Simulation summary

Y3CO (C2/m) was studied in r²SCAN, where its cohesive energy equals 6.06 eV atom⁻¹ and its electronic density of states at the Fermi level N(E_F) equals 0.359 per eV per atom. Within r²SCAN, AgHgZnInSeS3 (P1) is found to have a cohesive energy of 2.89 eV atom⁻¹. Li3ScTiV3Co5Ge5 (Cm) was studied in r2SCAN+rVV10, where its cohesive energy equals 4.53 eV atom⁻¹. CaGa2AlON3 (P3m1) was studied in r²SCAN, where its cohesive energy equals 5.02 eV atom⁻¹.